First-principles data

r2SCAN predicts that Mn4SiC2As (space group P-6m2) (remark: not the ground state) has a mean density of states in a window of roughly ±0.2 eV centred on E_F of 0.466 states/eV per atom, a spin polarization near E_F of -3.50 % and a maximum atom-resolved spin moment of 2.211 μ_B.

r2SCAN+SOC gives Pd3Si (space group No. 221) (lattice parameters set to Ni3Si values) a mean density of states in a window of roughly ±0.2 eV centred on E_F of 0.248 states/eV per atom.

optPBE-vdW gives Al3PtCu4 (space group No. 10) a mean density of states in a window of roughly ±0.2 eV centred on E_F of 0.296 states/eV per atom.

v2-sregTM gives TiMoMn4 (space group F-43m) (+0.8% biaxial strain in the (001) plane) (remark: doubtful: the average over energy may be far from the value at the Fermi level itself, and can even change the other way) a mean density of states in a window of roughly ±0.2 eV centred on E_F of 1.520 states/eV per atom.

r2SCAN gives NaNi2In2 (space group No. 12) (lattice parameters set to SrNi2In2 values) a mean density of states in a window of roughly ±0.2 eV centred on E_F of 0.566 states/eV per atom, a Hill shear modulus of 18.96 GPa, a polycrystalline Young's modulus (Hill) of 48.43 GPa, a Poisson's ratio (Voigt–Reuss–Hill average) of 0.277, an aggregate compressional wave velocity V_P of 3.270 km/s and a polycrystalline shear wave velocity of 1.815 km/s.

LDA gives 1T-titanium disulphide a mean density of states in a window of roughly ±0.2 eV centred on E_F of 0.225 states/eV per atom, a ⟨v_F⟩ of 3.830 10⁵ m/s, a Hill shear modulus of 38.86 GPa, a polycrystalline Young's modulus (Hill) of 93.21 GPa, an elastic tensor component C11 of 158.0 GPa and an elastic tensor component C12 of 31.74 GPa.

MS2 predicts that WGaP (space group No. 5) (+4.5% (001) biaxial strain) has a mean density of states in a window of roughly ±0.2 eV centred on E_F of 0.319 states/eV per atom.

r2SCAN gives V5AlC2 (space group Immm) a mean density of states in a window of roughly ±0.2 eV centred on E_F of 0.484 states/eV per atom.

r2SCAN predicts that Nb5Pt3 (space group No. 115) has a mean density of states in a window of roughly ±0.2 eV centred on E_F of 1.164 states/eV per atom.

r2SCAN gives BaLaFeTaO6 (space group No. 82) ([100] axis strained uniaxially by -1.6%) (remark: doubtful: the cells may be in different spin or electronic states, so their differences needn't come from the stated change) a mean density of states in a window of roughly ±0.2 eV centred on E_F of 0.324 states/eV per atom and a maximum atom-resolved spin moment of 3.583 μ_B.

WC predicts that FeCoPdNi (space group No. 10) has a mean density of states in a window of roughly ±0.2 eV centred on E_F of 0.910 states/eV per atom, a ⟨v_F⟩ of 3.229 10⁵ m/s, a spin polarization near E_F of -68.17 % and a maximum atom-resolved spin moment of 2.899 μ_B.

rSCAN predicts that Mo2Ru3 (space group No. 156) (at a pressure of 8 GPa) has a mean density of states in a window of roughly ±0.2 eV centred on E_F of 0.853 states/eV per atom.